Calculated properties

| Formula | Space group | System | Method | Remark | Equilibrium activation energy of diffusion by P vacancies, from its most stable site (Mo-rich) [eV] | Equilibrium activation energy of diffusion by P vacancies, from its most stable site (P-rich) [eV] |
|---|---|---|---|---|---|---|
| hexagonal MoP | P-6m2 | dissolved Ag, Δμ_i ≤ 0 and vacancy E_f ≥ 0 as the only bounds on the rich limits, no limits from other compounds | DFT-r2SCAN | this method missed its lab check | 3.55 | 7.21 |